Computed values

## Ti3RuZn2, (101)-oriented film, approx. thickness: 9 Å, orientation: {310} (parent cubic basis), substitution: Hf for outermost Ti
BEEF-vdW results
net spin moment: 0.08 μB/atom